{"compound": "amorphous Y0.71Si0.29O1.52N0.08", "method": "r2SCAN+rVV10", "remark": "a learned potential made the glass", "mass density ρ_m [g/cc]": 4.544, "E [GPa]": 104.240, "average cation coordination number": 5.750, "mean bond distance [angstrom]": 2.181, "formation energy E_f [eV per atom]": -3.517}